optB88-vdW//rev-vdW-DF2 run on reaction Rh(EtCp)(cod)* → Rh(cyclo[C(CHCH3)CHCHCHCH])(cod)* + H* on Rh(100), cod: 1,5-cyclooctadiene (remark: the same calculation in rev-vdW-DF2 missed its lab check; an adsorbed state has a lower form, perhaps behind a barrier) finished: barrier height from the adsorbed reactant to the transition state = 0.33 eV
optB88-vdW//rev-vdW-DF2 run on the reaction RuCl2(CO)3* → RuCl2(CO)2* + CO* on Ru(0001) precovered with 7.9 O per nm², 1.02 nm² cell (remark: the same calculation in rev-vdW-DF2 missed its lab check on clean surfaces' barriers) finished: barrier height from the adsorbed reactant to the transition state = 0.52 eV, saddle-point energy with respect to the gaseous reactant = -2.24 eV, transition-state destabilization relative to the clean surface, both energies referenced to the gas (positive = less stable) = 2.31 eV
RPBE//rev-vdW-DF2 run on HCN(ads) → CH(ads) + N(ads) on tetragonal MoSi2(110) (Mo/Si termination) finished: barrier height from the adsorbed reactant to the transition state = 1.39 eV, saddle-point energy with respect to the gaseous reactant = -0.08 eV
optB88-vdW//rev-vdW-DF2 run on reaction Mo(CH2CHCH2)Cp(CO)2* → Mo(CH2CHCH2)Cp(CO)* + CO* on Mo(110) precovered with 9.1 CO per nm², in-plane cell area 1.75 nm² (remark: the same calculation in rev-vdW-DF2 missed its lab check on clean surfaces' barriers) finished: barrier height from the adsorbed reactant to the transition state = 1.70 eV, transition-state destabilization relative to the clean surface, both energies referenced to the gas (positive = less stable) = 3.44 eV
rev-vdW-DF2 run on dissociation of adsorbed HI into adsorbed H and I on Co/Si-terminated CoSi2(110) (remark: this method missed its lab check) finished: barrier height from the adsorbed reactant to the transition state = 0.11 eV, saddle-point energy with respect to the gaseous reactant = -0.42 eV
RPBE//rev-vdW-DF2 run on reaction Ni(iPr-amd)2* → Ni(CH3CH(CH3)NC(CH2)NCH(CH3)CH3)(iPr-amd)* + H* on Ni/Si-terminated NiSi(111) precovered with 3.9 Cl per nm², 1.54 nm² cell, iPr-amd: N,N'-diisopropylacetamidinate (remark: the surface itself rearranges; the layer rearranges into a higher form than its reference, and a lower one may exist; an adsorbed state may be short-lived; the saddle has no imaginary mode on a rigid slab; the search may have missed a lower arrangement of the layer; the reactant is unbound in this method, so this means little) finished: barrier height from the adsorbed reactant to the transition state = 1.72 eV
RPBE//rev-vdW-DF2 run on CH3CCH* → CH2CCH* + H* on the Al-terminated NiAl(100) surface finished: barrier height from the adsorbed reactant to the transition state = 1.27 eV, saddle-point energy with respect to the gaseous reactant = -0.88 eV
RPBE//rev-vdW-DF2 run on CHCHCCHCCH* → CHCHCCHCC* + H* on Ir(100) finished: barrier height from the adsorbed reactant to the transition state = 0.98 eV
optB88-vdW//rev-vdW-DF2 run on the reaction Al(dmap)(CH3)* → Al(CH3)* + dmap* on Al/Cu-terminated θ-CuAl2(101), dmap: 1-dimethylamino-2-propoxide (remark: the same calculation in rev-vdW-DF2 missed its lab check) finished: barrier height from the adsorbed reactant to the transition state = 1.42 eV
rev-vdW-DF2 run on surface reaction PF3_ads → PF2_ads + F_ads on RuAl(110), Al/Ru termination (remark: this method missed its lab check) finished: barrier height from the adsorbed reactant to the transition state = 0.63 eV, saddle-point energy with respect to the gaseous reactant = -1.43 eV
rev-vdW-DF2 run on elementary step SiH2I2* → SiHI2* + H* on NiSi2(111) (Si termination) with CH2CHCH2 pre-adsorbed at 5.2 per nm², in-plane cell area 1.15 nm² (remark: this method missed its lab check on clean surfaces' barriers; the surface itself rearranges; the layer has a lower arrangement that the search missed; the search may have missed a lower arrangement of the layer; the barrier may be too low, as DFT didn't follow the whole path) finished: barrier height from the adsorbed reactant to the transition state = 1.21 eV
r2SCAN+rVV10//rev-vdW-DF2 run on reaction Co(Me-amd)2* → Co(Me-amd)* + Me-amd* on Co/Si-terminated CoSi(100) precovered with 2.6 N(CH3)2 per nm², 1.56 nm² cell, Me-amd: N,N'-dimethylacetamidinate (remark: the same calculation in rev-vdW-DF2 missed its lab check on clean surfaces' barriers; the energy of spin polarization is rev-vdW-DF2's; a lower path may have been missed; DFT didn't follow the whole path; the slab's lower magnetic state isn't used; may be bound too weakly, as this method favours another spin) finished: barrier height from the adsorbed reactant to the transition state = 0.07 eV
r2SCAN+rVV10//rev-vdW-DF2 run on SiClF3* → SiClF2* + F* on the Si-terminated Mo5Si3(110) surface (remark: the same calculation in rev-vdW-DF2 missed its lab check; DFT didn't follow the whole path) finished: barrier height from the adsorbed reactant to the transition state = 0.83 eV, saddle-point energy with respect to the gaseous reactant = 0.52 eV
RPBE//rev-vdW-DF2 run on elementary step AlH(acac)(ads) → AlH(ads) + acac(ads) on Ni2Al3(10-11) with Al termination, acac: acetylacetonate finished: barrier height from the adsorbed reactant to the transition state = 1.08 eV
r2SCAN+rVV10//rev-vdW-DF2 run on Hf(HF)NF3* → HfNF3* + HF* on Hf/N-terminated HfN(100) (remark: the same calculation in rev-vdW-DF2 missed its lab check; freeing the products takes more than this barrier; a reactant or product has no intact minimum) finished: barrier height from the adsorbed reactant to the transition state = 0.54 eV